Simulation summary

crystal; system; theory; remark; EB(Si 2p3/2) (adsorbate-free surface E_vac = 0, calibrated to one experimental line) [eV]; Si 2p3/2 binding energy shift relative to the substrate peak [eV]; initial-state contribution to the Si 2p3/2 core-level shift relative to the substrate peak [eV]; Si 2p3/2 XPS shift due to final-state effects, measured from the substrate's own peak [eV]
Si(100)-(2×1), with one H on each dimer atom; "surface Si atom (bonded to H and 3 Si, and to Cu of the adsorbate; level with the adsorbate-free surface's top heavy atom) beside the adsorbed product of the step Si-H* + Cu(hfac)2 → Si-Cu(hfac)* + Hhfac, coverage 0.85 per nm²"; r2SCAN ΔSCF on r2SCAN+rVV10 geometries; "its lab check passed, but had no case like this; the product may have lower forms"; 104.20; 0.35; 0.14; 0.21